Simulation summary

Crystal; Space group; Theory; Remark; Volume [Å³/atom]
Ag3Au4; Immm; r2SCAN; -; 17.4
MgNaCsO2; C2/c; MACE-MPA-0 (machine-learned potential); -; 17.5
InCuSrSeS2; Cmc21; PET-OMat-S (machine-learned potential); -; 22.1
Cu2Zr2SiGeAs2; P-4m2; r2SCAN; -; 16.4
Sr3SeTe2; Immm; r2SCAN; -; 35.5
Pt5PdFe2V; Fmm2; r2SCAN; doubtful; 14.4
SnLiRbF6; P312; HSE06; -; 17.3
Sr4Pb4SiGe3; Pm; r2SCAN; -; 29.4
Hg2Sn4S3Te3; Pm; PBEsol; -; 28.6
Mo3Ta4; C2/m; SevenNet-l3i5 (machine-learned potential); -; 17.1
CrGe2F6; P-1; rVV10; -; 16.0
ZnInSn; F-43m; r2SCAN+rVV10; -; 23.7